Task: estimate the r2SCAN+rVV10 with independent particles and HSE06's gap, where absorption reaches 1 per μm result for CsLu3As2Se2 (space group R-3m) (gap: HSE06, wavelength: 800, thickness: 500) (remark: by direct transitions alone, 1.38 eV above the indirect gap).
Answer: threshold energy hν for an absorption coefficient of 1 per micron 1.92 eV